DFT results

## Ir in Fm-3m, cleavage through a sheet of interstitial H in the (100) plane, 27.08 H per nm² or 2 per primitive cell of the plane, neutral cell, cut between atomic planes 1.92 Å apart
PBEsol on rescaled r²SCAN geometries results
remark: the guests by themselves already part the crystal
change in the relaxed work of separation per H atom (its segregation energy from the crystal to the new surface, negative if it embrittles): -1.51 eV
relative change in the relaxed work of separation (from the pure crystal's): -98.7 %